beta-Ga2O3 in C2/m, interstitial C, charge +3, spin 1/2, about Cs symmetry, nucleus: Ga with 4 O at 1.79 to 1.97 Å, 2.4 Å from the atom with the most spin, mean of 2 alike / PBEsol on HSE06 geometries (remark: this charge is never the stable one; the isotropic part lacks core polarization) / isotropic ⁶⁹Ga hyperfine coupling a: -27.9 MHz / axial ⁶⁹Ga hyperfine coupling b (A∥ = a + 2b): 3.68 MHz
wurtzite GaN in P6$_{3}$mc, $\mathrm{Na_{Ga}}$, charge -1, spin 1/2, about Cs symmetry, nucleus: Ga with 4 N at 1.87 to 1.98 Å, 3.96 Å from the atom with the most spin, mean of 2 alike / r²SCAN on HSE06 geometries (remark: the isotropic part lacks core polarization; in a test radical the isotropic part was over 25% off the all-electron value) / isotropic ⁶⁹Ga hyperfine coupling a: -9.30 MHz / axial ⁶⁹Ga hyperfine coupling b (A∥ = a + 2b): 0.26 MHz
zinc blende GaP in F-43m, $\mathrm{V_{Ga}}$-$\mathrm{V_{P}}$, charge +1, spin 1/2, about Cs symmetry, nucleus: Ga with 4 P at 2.34 to 2.41 Å, 5.77 Å from the atom with the most spin, mean of 2 alike / DD-PBE0 on HSE06 geometries (remark: the isotropic part lacks core polarization) / isotropic ⁶⁹Ga hyperfine coupling a: 40.1 MHz / axial ⁶⁹Ga hyperfine coupling b (A∥ = a + 2b): 5.49 MHz
zinc blende GaAs, $\mathrm{V_{Ga}}$, charge -1, spin 1, about C3v symmetry, nucleus: Ga with 4 As at 2.46 to 2.48 Å, 2.46 Å from the atom with the most spin, mean of 6 alike / DD-PBE0 on HSE06 geometries (remark: probably depends on the cell's size; the isotropic part lacks core polarization) / isotropic ⁶⁹Ga hyperfine coupling a: -4.65 MHz / axial ⁶⁹Ga hyperfine coupling b (A∥ = a + 2b): 3.62 MHz
ZnGaInO$_{4}$ in P2/m, $\mathrm{Cr_{Ga}}$, Ga and Zn ordered in rows, charge +1, spin 1, about Cs symmetry, nucleus: Ga with 4 O at 1.87 to 1.88 Å, 3.18 Å from the atom with the most spin / r²SCAN on HSE06 geometries (remark: the isotropic part lacks core polarization; in a test radical the isotropic part was over 25% off the all-electron value) / isotropic ⁶⁹Ga hyperfine coupling a: 28.1 MHz / axial ⁶⁹Ga hyperfine coupling b (A∥ = a + 2b): 1.29 MHz